When ZnAlGe2Te5 [P3m1] is calculated with r²SCAN+rVV10, the density is 5.53 g/cm³, the energy above competing phases is 91 meV/atom, the cohesive energy is 3.09 eV/atom and the states at Fermi level is 0.64 per eV per atom.
When MgCuGaSn3As6 [P2_1] is calculated with r2SCAN, the volume is 25.9 Å³ per atom.
When Nb5Ga2C4 [P6_3/mmc] is calculated with PBEsol, the bulk modulus is 210 GPa.
When the B19 NbPt (011) surface is calculated with r2SCAN, the work function is 4.54 eV.